DFT results

Within transition-state theory with Eckart tunneling on r2SCAN-D4//ωB97X-D3(BJ), the gas-phase protolysis Co(EtCp)2 + HCOOH → Co(EtCp)(HCOO) + EtCpH (EtCpH: 1-ethylcyclopentadiene) (remark: the same calculation in ωB97M-V missed its lab check on rates; needs a change of spin, so may be far slower; another path, which needs no crossing of spins, may set the rate) is found to have a log10 of the rate constant in cm³ molecule⁻¹ s⁻¹ (100 °C, quartet path, high-pressure limit) of -23.5, a log10 of the rate constant in cm³ molecule⁻¹ s⁻¹ (200 °C, quartet path, high-pressure limit) of -21.5, a log10 of the rate constant in cm³ molecule⁻¹ s⁻¹ (300 °C, quartet path, high-pressure limit) of -20.2 and a log10 of the rate constant in cm³ molecule⁻¹ s⁻¹ (400 °C, quartet path, high-pressure limit) of -19.3.
An O atom (bonded to 2 In and 1 Zn; 3.02 Å from the defect) at interstitial H (charge -1; as H on metal; nearest metals Zn at 1.6 Å, Ga at 2.9 Å, In at 3.0 Å, Zn at 3.0 Å and In at 3.5 Å) in amorphous In-Ga-Zn oxide (In:Ga:Zn = 2:1:2) was studied in HSE06 on r2SCAN geometries (remark: such values missed their lab check; a learned potential made the glass; usually not the lowest form at this charge), where its quadrupole coupling C_Q of ¹⁷O equals 4.50 MHz.
Within r2SCAN on r2SCAN+rVV10 geometries, a surface O atom (bonded to 2 Al, and to W of the adsorbate; accepting an H bond from O; level with the adsorbate-free surface's top heavy atom) beside the adsorbed product of the step O-WCl4* + H2O → O-WCl3(OH)* + HCl (earlier: WCl5 binds at O-H and loses Cl as HCl) on hydroxylated α-Al2O3(0001), with 15.3 bridging OH per nm² (coverage 0.73 per nm²) (remark: the product may have lower forms) is found to have a Bader charge of O (ground state) of -1.33 e and a Bader charge of O (with the core hole, counting its charge) of -0.83 e.
Within r2SCAN on HSE06 geometries, a zirconium dopant on a magnesium site (Zr_{Mg}) in rock-salt MgO (charge +1, spin 1/2, about D4h symmetry, nucleus: Mg with 6 O at 2.07 to 2.14 Å, 3.02 Å from the atom with the most spin, mean of 4 alike) (remark: the isotropic part lacks core polarization) is found to have an isotropic ²⁵Mg hyperfine coupling a of 0.57 MHz and an axial ²⁵Mg hyperfine coupling b (A∥ = a + 2b) of -0.15 MHz.
A Zn atom (bonded to 4 O; 3.90 Å from the defect) at interstitial H (charge +1; as a hydroxyl; nearest metals Zn at 2.4 Å, Zn at 2.4 Å, Zn at 2.5 Å, In at 2.8 Å and Ga at 2.8 Å) in In-Ga-Zn oxide (amorphous, 1:3:6 metal atomic ratio) was studied in HSE06 on r2SCAN geometries (remark: such values missed their lab check; a learned potential made the glass; includes a lasting rearrangement of the glass), where its quadrupole coupling C_Q of ⁶⁷Zn equals 23.2 MHz.
A silicon dopant on a hafnium site neighboring interstitial oxygen (Si_{Hf}–O_{i}) in ferroelectric orthorhombic HfO2 (charge +1, spin 1/2, about C1 symmetry, nucleus: Hf with 7 O at 2.02 to 2.26 Å, 3.11 Å from the atom with the most spin) was studied in HSE06 (remark: the electron may be partly the host's own), where its net spin on the atom (in its Voronoi cell) equals 0.009 electrons, its net p spin on the atom (in its PAW sphere) equals 0.002 electrons and its net d spin on the atom (in its PAW sphere) equals 0.005 electrons.
Within r2SCAN+rVV10, the reaction N-H* + N-B(NH2)2* → (N)2B(NH2)* + NH3 (condensation; following N-H* + BCl3 → N-BCl2* + HCl and then N-BCl2* + NH3 → N-BCl(NH2)* + HCl and then N-BCl(NH2)* + NH3 → N-B(NH2)2* + HCl; the grafted B is bonded to one NH of the surface) on β-Si3N4(0001) with 6.0 NH2 and 6.0 NH per nm² (1.50 nm² cell) (remark: not checked against measurements) is found to have a reaction energy (to the separated products) of 1.08 eV and a reaction energy (to the adsorbed products, before desorption) of 1.20 eV.
An F atom (bonded to W, and to Zr of the surface; one of 3 alike) of intact adsorbed WF6 on bare monoclinic ZrO2(-111) (coverage 0.75 per nm²) was studied in HSE06 ΔSCF on r2SCAN+rVV10 geometries (remark: its lab check passed, but had no case like this; at best metastable, as a reacted form is lower), where its core-level F 1s binding energy (from the vacuum level of the adsorbate-free surface, calibrated to one measured line) equals 690.94 eV.